Calculations on Cl1 Np1 O8 P2 (#12) with DFT-r2SCAN yield a calculated electronic band gap of 0.82 eV.
Calculations on germanium dioxide (GeO2) (#15) with DFT-HSE06 yield a calculated electronic band gap of 5.55 eV. As measured, GeO2 (rutile, P42/mnm) has a band gap of 4.68 eV.
With DFT-HSE06, we obtain for Eu3 Pb13 Rh4 (#223) a calculated electronic band gap of 0.00 eV.
Calculations on Cu7 O19 V6 (#2) with DFT-HSE06 yield a calculated electronic band gap of 1.68 eV.
Calculations on CaMgCdCl6 (P-31c) with DFT-HSE06 yield a calculated electronic band gap of 5.82 eV.
With DFT-HSE06, we obtain for C7H9AuCl2N (#12) a calculated electronic band gap of 2.35 eV.
With DFT-HSE06, we obtain for Pd3 S4 Sr1 (#223) a calculated electronic band gap of 0.00 eV.
With DFT-HSE06, we obtain for Ce1 S3 Sr1 (#62) a calculated electronic band gap of 1.53 eV.
Calculations on AgCuRhO4 (Imma) with DFT-r2SCAN yield a calculated electronic band gap of 0.00 eV.
With r2SCAN+rVV10, we obtain for InSb-IV (Cmcm) a calculated electronic band gap of 0.00 eV. Experiment gives InSb (sphalerite, F-43m) a band gap of 0.18 eV (at Γ).
Calculations on C11H11NO4 (#2) with DFT-HSE06 yield a calculated electronic band gap of 2.99 eV.
Calculations on Cu1 In5 Y3 (#189) with DFT-r2SCAN yield a calculated electronic band gap of 0.00 eV.
Calculations on Mo6 Rb1 Se7 (#148) with DFT-r2SCAN yield a calculated electronic band gap of 0.00 eV.
Calculations on Al1 Cr1 (#129) with DFT-r2SCAN yield a calculated electronic band gap of 0.00 eV.
Calculations on Na3Li3In2F12 garnet with DFT-HSE06 yield a calculated electronic band gap of 7.66 eV.
Calculations on Ca3PtZn (P21/c) with DFT-r2SCAN yield a calculated electronic band gap of 0.00 eV.
With DFT-HSE06, we obtain for Au1 Cu4 Sb1 (#216) a calculated electronic band gap of 0.00 eV.
Calculations on O3 Pd1 Sr1 (#186) with DFT-HSE06 yield a calculated electronic band gap of 3.28 eV.
Calculations on NaLiHgSe2 (C2/m) with DFT-HSE06 yield a calculated electronic band gap of 1.47 eV.
Calculations on cesium thorate (Cs2ThO3) (#12) with DFT-HSE06 yield a calculated electronic band gap of 4.38 eV.
With DFT-r2SCAN, we obtain for Ag1 Gd1 O12 P4 (#14) a calculated electronic band gap of 3.92 eV.
Calculations on AuCr2Te4 (Fd-3m) with DFT-HSE06 yield a calculated electronic band gap of 0.00 eV.
With DFT-r2SCAN, we obtain for K1 Mo3 Se3 (#176) a calculated electronic band gap of 0.00 eV.
Calculations on I7 Te1 Y3 (#156) with DFT-HSE06 yield a calculated electronic band gap of 3.00 eV.